Calculated properties

A surface Ru atom (bonded to 3 H and 9 Ru, and to C of the adsorbate; level with the adsorbate-free surface's top heavy atom) beside intact adsorbed C2H2 on H/Ru(0001) (1 ML, fcc hollow) (coverage 0.99 per nm²) was studied in r²SCAN ΔSCF on r²SCAN+rVV10 geometries (remark: at best metastable, as a reacted form is lower; a bond of the surface opens), where its core-level Ru 3d5/2 binding energy (from the Fermi level, calibrated to one measured line) equals 279.81 eV, its core-level Ru 3d5/2 binding-energy shift (relative to the substrate's own line) equals -0.19 eV, its initial-state part of the Ru 3d5/2 shift (relative to the substrate's own line) equals -0.10 eV and its final-state (screening) part of the Ru 3d5/2 shift (relative to the substrate's own line) equals -0.09 eV.